Q: What does RPBE ΔSCF on r2SCAN+rVV10 geometries give for a surface Co atom (bonded to 9 Co, and to C and O of the adsorbate; 0.1 Å above the adsorbate-free surface's top heavy atom) beside intact adsorbed MeCHO on Co(0001) (clean surface) (coverage 1.19 per nm²) (remark: about the mean of a spin-split line)?
A: The Co 2p3/2 binding energy shift relative to the substrate peak is 0.00 eV.